{"formula": "AlN", "case": "pair made of beryllium incorporated on the aluminum sublattice and beryllium incorporated on the aluminum sublattice, q = -1, point group Cs", "xc": "RPBE at r2SCAN's lattice", "mean distance from Be to 3 N neighbours (for the defect's Be with the shorter distance to its nearest N) [Å]": 1.720, "mean distance from Be to 3 N neighbours (for the defect's Be with the longer distance to its nearest N) [Å]": 1.784}
{"formula": "GaN", "case": "pair made of arsenic incorporated on the nitrogen sublattice and beryllium incorporated on the gallium sublattice, q = 0, point group Cs", "xc": "PBEsol at r2SCAN's lattice", "mean distance from Be to 3 N neighbours (for the defect's Be) [Å]": 1.736}